{"formula": "NbVMo₂B₄", "sg": "Amm2, no. 38", "xc": "MACE-MPA-0 (machine-learned potential)", "incompressibility [GPa]": 319}
{"formula": "ThOPo", "sg": "P4/nmm, no. 129", "case": "2D sheet, 2 layers", "xc": "HSE06+D3(BJ)", "effective mass of electrons [mₑ]": 0.25}
{"formula": "Ru₂RhPt", "sg": "P4mm, no. 99", "xc": "PBEsol", "E_form [eV/atom]": 0.00}
{"formula": "MgAu₂ZnAl", "sg": "P3m1, no. 156", "case": "(11-20)-oriented surface, 8.9 Å film", "xc": "PBEsol", "γ_surf [J/m²]": 0.99}
{"formula": "Rb₂NaInI₄", "sg": "P2/m, no. 10", "case": "sulfur substituting for iodine (next to 2 In, 1 Na and 3 Rb), 1 in 16", "xc": "PBEsol", "total spin magnetic moment of the cell [μ_B]": 1, "highest spin moment of any atom [μ_B]": 0.193}
{"formula": "TiPd₂", "sg": "I4/mmm, no. 139", "case": "germanium substituting for palladium, 1 in 18", "xc": "rMS-RPBEl", "remark": "doubtful: it includes the strain energy of another functional's geometry", "ΔE_sub [eV]": -0.83}
{"formula": "TaPt₃S₄Se₄", "sg": "P3m1, no. 156", "case": "neutral selenium monovacancy (site 4 of 4), 36-atom cell", "xc": "r²SCAN+D3(BJ)", "DOS within ~0.4 eV of EF [states/eV per atom]": 0.302}
{"formula": "ordered Ta₀.₅Nb₀.₅As", "sg": "Imm2, no. 44", "case": "neutral arsenic monovacancy (next to 2 Nb and 4 Ta), under -2.4% of biaxial strain in the (001) plane ({001} on the underlying tetragonal axes), 36-atom cell", "xc": "PBEsol", "mean outward displacement of first-shell atoms from the defect site [Å]": -0.034, "maximum change in position of a host atom [Å]": 0.058}
{"formula": "copper metasilicate", "sg": "Pmma, no. 51", "case": "scandium substituting for copper, 25% Sc", "xc": "r²SCAN+D3(BJ)", "remark": "not the ground state; doubtful", "total spin magnetic moment of the cell [μ_B]": 2}
{"formula": "La3Pd", "sg": "Cmcm", "case": "(110) surface, 11.0 Å film", "xc": "HSE12", "theoretical energy gap [eV]": 0.00}
{"formula": "CsRbPdSe₂", "sg": "Imm2, no. 44", "case": "(100)-oriented surface, 11.5 Å film", "xc": "r2SCAN", "E_vac − E_VBM [eV]": 2.56}
{"formula": "V₃C", "sg": "Pmmn, no. 59", "case": "(100)-oriented surface, 10.4 Å film", "xc": "HSE06", "theoretical energy gap [eV]": 0.00}
{"formula": "Y3Sc3RhPb2", "sg": "P-62m", "xc": "PET-OMAD-S (machine-learned potential)", "incompressibility [GPa]": 64}
{"formula": "RaPtBiO₆", "sg": "P312, no. 149", "case": "neutral oxygen self-interstitial, 27-atom cell", "xc": "r2SCAN", "maximum change in position of a host atom [Å]": 0.142}
{"formula": "MoTe2", "sg": "P-6m2", "case": "sheet, 2 layers", "xc": "HSE06", "effective mass of electrons [mₑ]": 0.51}
{"formula": "Y₃ScIr₄", "sg": "P4/mmm, no. 123", "case": "neutral iridium-on-scandium antisite, 32-atom cell", "xc": "r2SCAN", "mean outward displacement of first-shell atoms from the defect site [Å]": -0.020, "maximum change in position of a host atom [Å]": 0.128}
{"formula": "ScWF₆", "sg": "Fm-3m, no. 225", "case": "neutral tungsten monovacancy, 32-atom cell", "xc": "r2SCAN", "mean outward displacement of first-shell atoms from the defect site [Å]": 0.171, "maximum change in position of a host atom [Å]": 0.171}
{"formula": "Rb2ZnAsH", "sg": "P21/m", "case": "(010) surface, 8.4 Å film", "xc": "HSE12s", "theoretical energy gap [eV]": 1.44}
{"formula": "lisiguangite (CuPtBiS₃)", "case": "(001)-oriented surface, 12.5 Å film", "xc": "PBEsol", "E_vac − E_VBM [eV]": 5.07}
{"formula": "Fe₅Ge", "sg": "P-3m1, no. 164", "case": "(11-20)-oriented surface, 4.0 Å film", "xc": "PBEsol", "DOS within ~0.2 eV of EF [states/eV per atom]": 1.119, "spin polarisation near the Fermi level [%]": -46.32, "highest spin moment of any atom [μ_B]": 2.529}
{"formula": "Ca₂LaInS₄", "sg": "P2/m, no. 10", "xc": "r²SCAN0", "theoretical energy gap [eV]": 1.21}
{"formula": "Sr₃CaHf₄O₁₂", "sg": "Pm, no. 6", "xc": "RS-DDH", "theoretical largest energy gap near the Fermi level [eV]": 6.556, "theoretical HOMO-LUMO energy gap ΔEHL [eV]": 6.556}
{"formula": "CuSn₂S₄", "sg": "I4₁/amd, no. 141", "case": "cadmium substituting for copper, 1 in 4", "xc": "PBEsol", "ΔE_sub [eV]": 0.18}
{"formula": "WMnNi₂", "sg": "I4/mmm, no. 139", "xc": "PBEsol", "DOS within ~0.2 eV of EF [states/eV per atom]": 0.771, "average electron speed at the Fermi level [10⁵ m/s]": 3.169, "spin polarisation near the Fermi level [%]": -19.98, "modulus of rigidity (Hill average) [GPa]": 112.9, "Hill-averaged Young's modulus [GPa]": 295.4, "elastic tensor component C11 [GPa]": 322.1}
{"formula": "trigonal silver fulminate (AgNCO)", "case": "antimony substituting for carbon, 1 in 6", "xc": "PBEsol", "remark": "doubtful", "total spin magnetic moment of the cell [μ_B]": 0.500, "highest spin moment of any atom [μ_B]": 0.119}
{"formula": "LaYAg₂", "sg": "Fm-3m, no. 225", "case": "(110)-oriented surface, 10.4 Å film", "xc": "r2SCAN", "DOS within ~0.2 eV of EF [states/eV per atom]": 0.952}
{"formula": "SrMg₅P₄", "sg": "P-3m1, no. 164", "xc": "MACE-MPA-0 (machine-learned potential)", "remark": "without LO-TO splitting", "top zone-centre optical mode [cm⁻¹]": 321}
{"formula": "WRh₂Co", "sg": "Ama2, no. 40", "xc": "r2SCAN", "total magnetic moment per atom [μB per atom]": 0.26}
{"formula": "Ni₃ZnC", "sg": "Pm-3m, no. 221", "case": "germanium substituting for carbon, 1 in 8", "xc": "PBEsol", "remark": "doubtful: the cell isn't fully relaxed", "ΔE_sub [eV]": 1.39}
{"formula": "WSiC₂", "sg": "R3m, no. 160", "case": "(11-20)-oriented surface, 6.2 Å film", "xc": "PBEsol", "E_vac − E_VBM [eV]": 4.79}
{"formula": "ScGeO", "case": "thin film exposing the (100) face, about 7 Å thick (on the ordered crystal's own axes), with La for the outermost Sc", "xc": "HSE06", "theoretical energy gap [eV]": 0.00}
{"formula": "Zr₂TaSi₂", "sg": "P4/mbm, no. 127", "case": "bismuth substituting for silicon, 25% Bi", "xc": "BEEF-vdW", "remark": "doubtful: the average over energy may be far from the value at the Fermi level itself, and can even change the other way", "DOS within ~0.4 eV of EF [states/eV per atom]": 0.465}